Compound & Symmetry & Method & Result \\
\hline
Ca3La2Ag3CrF18 & P1, no. 1 & r2SCAN meta-GGA & formation energy -3.41 eV/atom \\
HfZr3N4 & R-3m & r2SCAN meta-GGA & bulk modulus 267 GPa \\